Computed values

Compound; Case; Theory; Remark; Metal-site polar displacement along the M–O chains at a cumulative path length s of 0.05 Å [Å]; Metal-site polar displacement along the M–O chains at a cumulative path length s of 0.11 Å [Å]; Metal-site polar displacement along the M–O chains at a cumulative path length s of 0.15 Å [Å]; Metal-site polar displacement along the M–O chains at a cumulative path length s of 0.18 Å [Å]; Metal-site polar displacement along the M–O chains at a cumulative path length s of 0.21 Å [Å]
an NbOI2-type monolayer of NbOFCl (F above, Cl below); uniform polarization reversal at fixed lattice, s is the path length over all atoms; r2SCAN+rVV10; not checked against measurements; 0.08; 0.04; 0.02; 0.01; 0.00